DFT results

W$_2$SeTe$_3$ (P3m1, #156); DFT (PBE); computed lowest direct bandgap: 0.958 eV
GaSc$_5$N$_6$ (P$\bar{6}$m2, #187); GW (G0W0 from PBEsol); computed lowest direct bandgap: 2.383 eV
InGaP$_2$ (P3m1, #156); HSEsol; computed lowest direct bandgap: 1.239 eV [observed: Ga0.5In0.5P (alloy, F-43m): band gap = 1.92 eV (298 K, totally disordered alloy, near 1:1 Ga:In)]
Li$_2$NbBiO$_6$ (R3, #146), +2% biaxial strain parallel to (0001); hybrid DFT (HSE06); computed lowest direct bandgap: 0.330 eV
PbCd$_4$Se$_5$ (C2/m, #12); DFT (LDA) (remark: doubtful: the gap is so narrow that the bands may be crossed or inverted); computed lowest direct bandgap: 0.874 eV
ZnInAlO$_4$ (R3m, #160); PBE0; computed lowest direct bandgap: 4.162 eV
Pb$_2$STe (R3m, #160); HSEsol; computed lowest direct bandgap: 1.640 eV
In$_3$Ga$_3$P$_4$Sb$_2$ (Cm, #8); r2SCANh; computed lowest direct bandgap: 1.065 eV
CsNbF$_6$ (R$\bar{3}$, #148); PBE0; computed lowest direct bandgap: 8.271 eV
MoSSe, sheet, +2.4% biaxial strain in its plane; DFT (PBEsol); computed lowest direct bandgap: 1.436 eV
ZrPtS$_2$Se$_2$, two-dimensional structure, ΔL/L$_0$ = +3% along the in-plane direction orthogonal to a shortest lattice vector, other dimensions clamped; DFT (PBE); computed lowest direct bandgap: 0.837 eV
SnCSi$_2$O$_8$ (P3m1, #156); HSE06@PBE; computed lowest direct bandgap: 4.689 eV
Ga4Se3S (P3m1); optB88-vdW; computed lowest direct bandgap: 0.665 eV
Ge$_2$Si (Pmn2$_1$, #31), uniaxially strained by -1.5% along [001]; GFN1-xTB (tight binding); computed lowest direct bandgap: 0.156 eV
HgZn$_5$Te$_6$ (Pm, #6); HSE06@PBE; computed lowest direct bandgap: 1.558 eV
In2Ga2AlN5 (C2221), +0.5% uniaxial strain along [010]; HSE06@PBE; computed lowest direct bandgap: 1.629 eV